According to DFT-PBEsol, chromium tantalum niobium carbide (CrTa₄NbC₆) [P2/m, monoclinic] has a bulk modulus of 315 GPa. At the DFT-r2SCAN level, the Sr-Ag compound SrAg₅ [F4̄3m, cubic] shows a bulk modulus of 70 GPa. According to DFT-HSE06, the Eu-Mg compound EuMg₅ [P6/mmm, hexagonal] has a bulk modulus of 30 GPa. According to HSE06+D3, GaSCl [R3m, rhombohedral] has a bulk modulus of 24 GPa. According to DFT-PBEsol, CdMnSi [P4/nmm] (on the lattice of MgMnSi) has a bulk modulus of 123 GPa. At the DFT-r2SCAN level, gold aluminum selenide (AuAlSe₂) [R3̄m, rhombohedral] shows a bulk modulus of 69 GPa. According to PET-MAD-S 1.6 (machine-learned potential), Sr5Ga5Si [P-6m2] has a bulk modulus of 39 GPa. At the DFT-r2SCAN level, the Ca-Cd-Sn compound CaCdSn [P6₃/mmc, hexagonal] shows a bulk modulus of 37 GPa. At the EAM (force field) level, the Co-Cu-Pt compound CoCu₃Pt₄ [P4/mmm, tetragonal] shows a bulk modulus of 203 GPa. At the MACE-MPA-0 (machine-learned potential) level, Mo₄CuGeC₂ [P6̄m2, hexagonal] (at the lattice parameters of Mo₄AuGeC₂) shows a bulk modulus of 153 GPa. At the PET-OMat-S (machine-learned potential) level, the Ta-Ni-Mo compound Ta₂NiMo₆ [C2/m, monoclinic] shows a bulk modulus of 222 GPa. At the DFT-PBEsol level, Ga₂Al₄Sb₃As₃ [P3m1, trigonal] shows a bulk modulus of 61 GPa. According to PET-OMat-S (machine-learned potential), Ta3Nb2MoC6 [P3m1] has a bulk modulus of 305 GPa. According to DFT-r2SCAN, InAl₄N₄As [I4̄, tetragonal] has a bulk modulus of 156 GPa. According to DFT-HSE06, ordered YTe₀.₅S₀.₅ [R3̄m, rhombohedral] has a bulk modulus of 79 GPa. According to DFT-PBEsol, the Mo-Rh-Co compound Mo₂RhCo [P4/mmm, tetragonal] has a bulk modulus of 290 GPa.